Within transition-state theory on RPBE with r2SCAN+rVV10's prefactor, a single W adatom on Cu(111) with Pd in a quarter of its top layer (remark: not checked against measurements; the added element's arrangement is assumed) is found to have a per-path rate constant for hopping in the lowest-barrier direction at 25 °C of 2.2e+10 s⁻¹ and a per-path rate constant for hopping in the lowest-barrier direction at 100 °C of 5e+10 s⁻¹.